Within HSE, the Be_Si-Cl_C complex in 4H-silicon carbide (P6₃mc) (on the hexagonal site of C and the quasi-cubic site of Si, net spin 0 μB at charge +1 and 1 μB at charge 0, in a metastable form at charge +1) (remark: depends on the cell's size; such energies were too low in their lab check) is found to have a vertical optical emission energy, conduction band to defect, charge +1 before capture of 0.15 eV, an E_opt (vertical), electron photoionization to the conduction band from charge 0 of 1.27 eV, an Eem^vert (h⁺ capture, initial q = 0) of 1.87 eV and a vertical valence-band-to-defect transition energy, initial charge +1 of 2.99 eV.

Within HISS, Mg on Ti's site in anatase TiO2 (I41/amd) (net spin 1 μB at charge -1 and 0 μB at charge -2) (remark: one charge is never the lowest (negative U); such values missed their lab check) is found to have a vertical optical emission energy, conduction band to defect, charge -1 before capture of 1.12 eV.

Within HISS, Na on Al's site in wurtzite AlN (P63mc) (net spin 2 μB at charge +2 and 3 μB at charge +1) (remark: the spin is unsure; may be a broken-symmetry spin state; such values missed their lab check) is found to have a vertical optical emission energy, conduction band to defect, charge +2 before capture of 5.36 eV and a vertical valence-band-to-defect transition energy, initial charge +2 of 1.26 eV.

The Te_Si-Te_Si complex in diamond cubic silicon (net spin 0 μB at charge +2 and 1 μB at charge +1) was studied in HSE (remark: it has rearranged away from the named sites; such energies were too low in their lab check), where its vertical optical emission energy, conduction band to defect, charge +2 before capture equals 0.28 eV, its E_opt (vertical), electron photoionization to the conduction band from charge +1 equals 0.35 eV, its Eem^vert (h⁺ capture, initial q = +1) equals 0.79 eV and its vertical valence-band-to-defect transition energy, initial charge +2 equals 0.85 eV.

The C_O-Sn_Hf complex in m-hafnium dioxide (on the O site with 3 Hf neighbours at a mean 2.08 Å, net spin 0 μB at charge +2 and 1 μB at charge +1, in a metastable form at charge +1) was studied in HISS (remark: it has rearranged away from the named sites; one charge is never the lowest (negative U); such values missed their lab check), where its vertical optical emission energy, conduction band to defect, charge +2 before capture equals 0.17 eV and its E_opt (vertical), electron photoionization to the conduction band from charge +1 equals 2.48 eV.

Within HSE, Oᵢ in monoclinic zirconium oxide (P2₁/c) (net spin 0 μB at charge +2 and 1 μB at charge +1) (remark: a lower electronic state was found; one charge is never the lowest (negative U); such energies were too low in their lab check) is found to have a vertical optical emission energy, conduction band to defect, charge +2 before capture of 0.38 eV.

Tc_Si in α-quartz silicon dioxide (net spin 2 μB at charge +1 and 1 μB at charge 0) was studied in r²SCAN (remark: the spin is unsure; such energies were too low in their lab check), where its vertical optical emission energy, conduction band to defect, charge +1 before capture equals 2.59 eV, its E_opt (vertical), electron photoionization to the conduction band from charge 0 equals 4.95 eV, its Eem^vert (h⁺ capture, initial q = 0) equals 1.66 eV and its vertical valence-band-to-defect transition energy, initial charge +1 equals 4.01 eV.

Within HSE, the V_O-Hᵢ complex in HZO (Pc) (on the O site with 2 Hf + 1 Zr neighbours at a mean 2.11 Å, net spin 1 μB at charge +2 and 0 μB at charge +1, in a metastable form at charge +1) (remark: one charge is never the lowest (negative U); the pair isn't bound at some charges; the host also self-traps holes; such energies were too low in their lab check) is found to have an Eem^vert (h⁺ capture, initial q = +1) of 3.13 eV and a vertical valence-band-to-defect transition energy, initial charge +2 of 4.96 eV.

A vacancy of O next to a vacancy of O in α-Al2O3 (R-3c) (net spin 1 μB at charge +1 and 0 μB at charge 0) was studied in DD-r²SCAN (remark: such values missed their lab check), where its vertical optical emission energy, conduction band to defect, charge +1 before capture equals 3.38 eV, its E_opt (vertical), electron photoionization to the conduction band from charge 0 equals 5.81 eV, its Eem^vert (h⁺ capture, initial q = 0) equals 4.34 eV and its vertical valence-band-to-defect transition energy, initial charge +1 equals 6.77 eV.

Within DD-r²SCAN, the F_O-V_Ga complex in β-gallia (C2/m) (on the Ga site with 4 O neighbours at a mean 1.84 Å and the O site with 3 Ga neighbours at a mean 1.91 Å, net spin 3 μB at charge +1 and 2 μB at charge 0, in a metastable form at charge 0) (remark: the spin is unsure; the host also self-traps holes; such values missed their lab check) is found to have an Eem^vert (h⁺ capture, initial q = 0) of 0.54 eV and a vertical valence-band-to-defect transition energy, initial charge +1 of 3.36 eV.

The P_N-Sc_Ga complex in wurtzite gallium(III) nitride (P6₃mc) (net spin 1 μB at charge +1 and 0 μB at charge 0) was studied in HSE (remark: the pair isn't bound at some charges; such energies were too low in their lab check), where its vertical optical emission energy, conduction band to defect, charge +1 before capture equals 2.38 eV and its vertical valence-band-to-defect transition energy, initial charge +1 equals 0.84 eV.